MgZn3Se4 (P-43m), substitutional titanium on the magnesium site, ordered alloy; HSE06 (remark: this method missed its lab check on levels); emission width at 300 K (hole capture at charge 0): 0.31 eV
gaseous ReOCl2, name: dichlorooxorhenium; binary-encounter-Bethe (BEB) theory on G0W0 levels//ωB97X-D3(BJ) (remark: not checked against measurements); electron-impact ionization rate coefficient (Maxwellian electrons, kT = 2 eV): 3.7e-16 m³/s; electron-impact ionization rate coefficient (Maxwellian electrons, kT = 3 eV): 2.8e-15 m³/s; electron-impact ionization rate coefficient (Maxwellian electrons, kT = 5 eV): 1.8e-14 m³/s; electron-impact ionization rate coefficient (Maxwellian electrons, kT = 10 eV): 9.3e-14 m³/s